First-principles data

Pb<sub>2</sub>Be<sub>2</sub>MgS<sub>5</sub> (100) surface [C2/m], d<sub>slab</sub> = 12.9 Å by DFT (r2SCAN) => electron affinity χ 4.47 eV
As4SeS5, sheet by DFT (LDA) => electron affinity χ 3.69 eV